Calculated properties

Calculations on the reaction O-HfCl3* + MeOH → O-HfCl2(OMe)* + HCl (co-reactant's ligand exchange; following O-H* + HfCl4 → O-HfCl3* + HCl; the grafted Hf is bonded to one O and one OH of the surface) on α-cristobalite SiO2(101) with 4.9 single silanols per nm² (1.63 nm² cell) with ωB97M-V//r2SCAN+rVV10 (remark: r2SCAN+rVV10 missed its lab check on barriers) yield a barrier height referenced to the adsorbed state of 1.22 eV, a transition-state energy relative to the separated reactants of 0.02 eV, a backward barrier from the adsorbed products of 0.12 eV and an overall energy barrier including desorption (largest rise from any state to a later one) of 1.36 eV.